DFT results

With r²SCAN, we obtain for tetragonal SrY3Mg4 in P4/mmm, no. 123 a min. optical phonon freq. at Γ (imag. as negative) of 50.16 cm-1.